## chalcopyrite silver aluminum ditelluride (211) surface
r2SCAN results
E_surf: 0.4 J/m²

## CrNbGe (20-21) surface [#189]
r2SCAN results
E_surf: 1.9 J/m²

## Fe₃Ti₅ (001) surface [#123]
r2SCAN results
E_surf: 1.7 J/m²

## Al₂Fe₃Si₄ (112) surface [#63], spin-restricted
r2SCAN results
E_surf: 2.0 J/m²

## SrWN3 [P21/c], (100) surface
r2SCAN results
E_surf: 0.8 J/m²

## chalcopyrite AgInS2 [I-42d], (101) surface
r²SCAN+rVV10 results
E_surf: 0.6 J/m²

## NbCoSr₃O₇ (100) surface [#41]
r2SCAN results
E_surf: 0.9 J/m²

## manganese monosulfide (21-30) surface [#194]
r2SCAN results
E_surf: 0.7 J/m²

## Sc4Pt7Si2 [Pbam], (111) surface
r2SCAN results
E_surf: 1.8 J/m²

## TaTiC₂ (110) surface [#123]
r2SCAN results
E_surf: 1.7 J/m²

## inverse spinel diiron nickel tetraoxide (211) surface [#74]
r²SCAN+U results
remark: may be polar
E_surf: 1.6 J/m²

## Mg₆SiO₈ (210) surface [#225]
r2SCAN results
E_surf: 1.7 J/m²

## scandium monotelluride (20-23) surface [#194]
r2SCAN results
remark: perhaps lowered by a distortion
E_surf: 0.7 J/m²

## KCl₅ (131) surface [#2]
r²SCAN+rVV10 results
E_surf: 0.2 J/m²

## Co₄MgTb (311) surface [#216]
r2SCAN results
E_surf: 1.7 J/m²

## SmMoFe11 [Imm2], (101) surface
r2SCAN results
E_surf: 2.2 J/m²